First-principles data

coherently strained Si0.5Ge0.5 on (001) silicon, Ge atom (bonded to 2 Si at 2.42 to 2.47 Å and 1 Ge at 2.45 Å; 2.1 Å from the defect's centre; 6.4 Å into the Si0.5Ge0.5 from the interface) at a Ge vacancy (charge -1; spin moment 1 μB; 7.8 Å into the Si0.5Ge0.5 from the interface) in a stack | HSE06 (remark: one small model of the interface) | ground-state IAO charge of Ge: -0.17 e